First-principles data

- C dangling bond (backed by three C) with added H near the interface of SiO2 on diamond(111), 0.9 Å into the diamond from interface 2: HSE06 (remark: one site in one model; a lower structure may be missing; not checked against measurements) binding energy (positive if bound) relative to interstitial H 3.0 Å into the diamond (Fermi level at the VBM of diamond) 5.67 eV, binding energy (positive if bound) relative to interstitial H 3.0 Å into the diamond (Fermi level at mid-gap of diamond) 7.17 eV, binding energy (positive if bound) relative to interstitial H 3.0 Å into the diamond (Fermi level at the CBM of diamond) 3.70 eV